PET-OMat-S (machine-learned potential) gives the point defect Ge(S) in InS [No. 58] (1 in 16) a substitution energy of 2.19 eV.
r2SCAN gives Mg2TaPt3 [No. 123] an enthalpy of formation of -0.82 eV/atom.
PET-MAD-S 1.6 (machine-learned potential) predicts that HfTaNb2C4 [No. 160] has a bulk elastic modulus of 240 GPa.
PBEsol predicts that the (110) surface of WCr8 [I4/mmm] (6.1 Å film) has an E_surf of 3.71 J/m^2.
PBEsol predicts that the point defect Cl(S) (4-fold site) in BaCo2S3 [No. 63] (1 in 12) has a substitution energy of 1.23 eV.
PBEsol gives Ir2CoAl4 [No. 166] a bulk elastic modulus of 183 GPa.
r2SCAN predicts that the point defect Hf(Mn)[0] in HfNbMnCo [No. 216] (32-atom cell) has an average DOS within approximately ±0.4 eV of the Fermi level of 0.612 states/eV per atom, a spin polarization ratio near the Fermi energy of 29.53 %, a total magnetization of the cell of 8.295 Bohr magnetons and a highest spin magnetic moment among all atomic sites of 1.362 Bohr magnetons.
HSE06 gives the (100) facet of Hf2AlSi2 [No. 71] (9.6 Å film) a calculated band gap of 0.00 eV.